First-principles data

With r²SCAN, we obtain for interstitial H in amorphous In-Sn-Zn oxide (In:Sn:Zn = 3:1:2) (mean over O sites bonded to 2 In + 2 Zn) (remark: a learned potential made the glass; not checked against measurements) an energy relative to the average O site (charge +1) of -0.07 eV.